Simulation summary

Calculations on a freestanding sheet of MnBi2S2Te2 (space group R3m) (1 layer) with DFT (LDA) yield a cleavage energy Ecl of 0.36 J/m².

With PBE+D3(BJ), we obtain for a freestanding sheet of ZrTiSe3Te (space group Pm) (2 layers) a cleavage energy Ecl of 0.53 J/m².

Calculations on a sheet of Bi2Sb2SeSTe4 (space group Cm) (3 layers) with PBE+D3(BJ) yield a cleavage energy Ecl of 0.51 J/m².

Calculations on a freestanding sheet of SnPtS4 (space group P2/m) (2 layers) with PBE+D3(BJ) yield a cleavage energy Ecl of 0.44 J/m².

With PBE+D3(BJ), we obtain for a freestanding sheet of orthorhombic SiP2 (space group Pbam) (1 layer) a cleavage energy Ecl of 0.44 J/m².

With r2SCAN+D3(BJ)-ATM, we obtain for a freestanding sheet of TaSnS4 (space group P2/m) (2 layers) a cleavage energy Ecl of 0.28 J/m².

Calculations on a freestanding sheet of 3R-NbS2 (2 layers) with PBE+D3(BJ) yield a cleavage energy Ecl of 0.58 J/m².

With MACE-MPA-0+D3(BJ) (machine-learned potential), we obtain for a freestanding sheet of ZnTiAs2S8 (space group C2) (1 layer) a cleavage energy Ecl of 0.35 J/m².

Calculations on a freestanding sheet of Ni2SeTe (space group P4mm) (3 layers) with PBE+D3(BJ) yield a cleavage energy Ecl of 0.96 J/m².

Calculations on a sheet of Ga3SeS2 (space group C2/m) (3 layers) with PBE+D3(BJ) yield a cleavage energy Ecl of 0.30 J/m².

With DFT (LDA), we obtain for a freestanding sheet of BN (space group Fmm2) (1 layer) (remark: doubtful: it includes the strain energy of another functional's geometry) a cleavage energy Ecl of 0.15 J/m².

Calculations on a sheet of GeSb2Se2Te2 (space group R3m) (1 layer) with optB86b-vdW yield a cleavage energy Ecl of 0.43 J/m².

With MACE-MPA-0+D3(BJ) (machine-learned potential), we obtain for a freestanding sheet of W2S3Se (space group Pm) (1 layer) a cleavage energy Ecl of 0.54 J/m².

Calculations on a freestanding sheet of 4Ha-NbSe2 (1 layer) with r2SCAN+D3(BJ) yield a cleavage energy Ecl of 0.45 J/m².

Calculations on a freestanding sheet of GeS2 (space group P4_2/nmc) (3 layers) with PBE+D3(BJ) yield a cleavage energy Ecl of 0.33 J/m².

With PBE+D3(BJ), we obtain for a freestanding sheet of HfSeTe (space group P3m1) (4 layers) a cleavage energy Ecl of 0.48 J/m².